compound; symmetry; method; optical absorption edge at 1 μm⁻¹ (direct transitions only) [eV]; calculated energy difference ΔE (absorption onset minus band gap) [eV]; optical absorption edge at 10 μm⁻¹ (direct transitions only) [eV]; linear absorption coefficient (direct transitions, 589 nm) [per μm]; theoretical maximum power conversion efficiency of a 0.5 μm thick solar cell from direct absorption [%]
C28H24HgN2O2S2; P-1, no. 2; r2SCAN+rVV10 shifted to the HSE06 gap; 4.06; 0.05; 4.20; 0.00; 0.0